First-principles data

formula, case, method, remark, result
"Sc,W-codoped polar orthorhombic ZrO2 (Pca2₁) with 6.25% Sc and 3.12% W on the cation sites", "fully relaxed Zr29Sc2WO64 supercell, one special quasi-random structure", PBEsol, not checked against measurements, computed bandgap energy (counting any defect levels) 2.6 eV
polar orthorhombic (Pca21) Hf0.5Zr0.5O2 with Ba on 6.25% of the cation sites and compensating vacancies on 3.12% of the O sites, "(111) thin film under -2% biaxial strain, one quasirandom Hf15Zr15Ba2O62 supercell", HSE06 on r²SCAN+rVV10 geometries, not checked against measurements, computed bandgap energy (counting any defect levels) 5.4 eV
tetragonal P42/nmc phase of HfO2 with selenium on 1.56% of the anion sites, "σ = 0, Hf32O63Se supercell", r2SCAN, "not checked against measurements; the tetragonal cell is distorted, and is tetragonal only on average", computed bandgap energy (counting any defect levels) 4.0 eV
SnS-type SnGeSSe monolayer with an upper Ge–Se sublayer and a lower Sn–S sublayer, structure relaxed starting from a polar configuration, r²SCAN+rVV10, not checked against measurements, computed bandgap energy 1.6 eV
"(Zn, H) co-doped anatase TiO2 (1 Zn_Ti + 2 H_i in 16 f.u.)", "most stable arrangement identified, P1 cell fully relaxed at 0 GPa", r²SCAN+rVV10, not checked against measurements, computed bandgap energy 2.5 eV
tetragonal (P42/nmc) Hf0.5Zr0.5O2 with La on 6.25% of the cation sites and Cl on 3.12% of the anion sites, "stress-free, one quasi-random Hf15Zr15La2O62Cl2 cell", r2SCAN, "not checked against measurements; the tetragonal cell is distorted, and is tetragonal only on average", computed bandgap energy (counting any defect levels) 4.3 eV
"(Sr, W):Hf0.5Zr0.5O2, antipolar orthorhombic Pbca, Sr/(all cations) = 6.25%, W/(all cations) = 6.25%", "fully relaxed Hf14Zr14Sr2W2O64 supercell, one special quasi-random structure", r²SCAN+rVV10, not checked against measurements, computed bandgap energy (counting any defect levels) 2.8 eV
polar orthorhombic (Pca21) Hf0.5Zr0.5O2 with Sr on 3.12% of the cation sites and compensating vacancies on 1.56% of the O sites, "on a (111) polar-phase template at +3% epitaxial strain, in its own energetically favored orientation, one Zr16Hf15SrO63 quasirandom configuration", r²SCAN+rVV10, not checked against measurements, computed bandgap energy (counting any defect levels) 4.0 eV
ZrSe2-supported ZrSSe layer (Se-Zr-S upward) in AbC BaC registry, "registry given bottom first, anions in caps, strained to a shared lattice constant a", HSE06 on r²SCAN+rVV10 geometries, not checked against measurements, computed bandgap energy 1.1 eV
"AlN (wurtzite), Mg content 16.7% and Ti content 16.7% of cation sites", "(0001)-oriented film at -2% biaxial strain, single Al32Mg8Ti8N48 special quasirandom structure, lowest unconstrained polarization-switching path found for 48 formula units", HSE06 on r²SCAN+rVV10 geometries, -, computed bandgap energy (at the transition state) 2.7 eV
Ba-site-substituted BaZrO3 in the perovskite structure (1 Zn per 8 f.u.), "P1, fully optimized at zero pressure", r²SCAN+rVV10, not checked against measurements, computed bandgap energy 3.9 eV
a bilayer of SnSSe (S-Sn-Se from the bottom) on SnSSe (Se-Sn-S from the bottom) in AcB AcB stacking, "sites lettered from the bottom, anions in capitals", HSE06 on r²SCAN+rVV10 geometries, not checked against measurements, computed bandgap energy 1.7 eV
"zb-AlN:Ga,Lu with Ga on 4.17% and Lu on 4.17% of cation sites", "fully relaxed Al44Ga2Lu2N48 supercell, one special quasi-random structure", HSE06 on r²SCAN+rVV10 geometries, this method missed its lab check, computed bandgap energy (counting any defect levels) 4.5 eV
a bilayer of ZrSSe (S-Zr-Se from the bottom) on PtSe2 in AbC AbC stacking, "sites lettered from the bottom, anions in capitals, strained to a common lattice", r²SCAN+rVV10, not checked against measurements, computed bandgap energy 0.7 eV
"La:ZrO2 in the antipolar Pbca phase, 6.25 cation% La, with compensating V_O on 1.56% of O sites", "on a (001) polar-phase template at -2% epitaxial strain, in its own energetically favored orientation, one Zr30La2O63 quasirandom configuration", LDA, not checked against measurements, computed bandgap energy (counting any defect levels) 3.5 eV
wurtzite Al0.67Sc0.33N doped with 16.7% Y on the cation sites, "(0001)-oriented film at -3% epitaxial strain, biaxial, one Al24Sc16Y8N48 special quasirandom structure, uniform switching through the hexagonal layered (h-BN-type) phase", HSE06 on r²SCAN+rVV10 geometries, -, computed bandgap energy (at the transition state) 2.0 eV
rock salt AlN with Be on 4.17% of the cation sites and Zr on 4.17% of the cation sites, "stress-free, one quasi-random Al44Be2Zr2N48 cell", r²SCAN+rVV10, the same calculation in HSE06 missed its lab check, computed bandgap energy (counting any defect levels) 3.2 eV
"(Ca, W):Hf0.5Zr0.5O2, antipolar orthorhombic Pbca, Ca/(all cations) = 3.12%, W/(all cations) = 3.12%", "fully relaxed Hf15Zr15CaWO64 supercell, one special quasi-random structure", r2SCAN, not checked against measurements, computed bandgap energy (counting any defect levels) 2.9 eV
rutile-based superlattice of TiO2 and HfO2 layered parallel to the (101) plane, "period of 1 + 3 cation planes, relaxed to zero stress, Pc symmetry", DD-PBE0 on r²SCAN+rVV10 geometries, not checked against measurements, computed bandgap energy 4.4 eV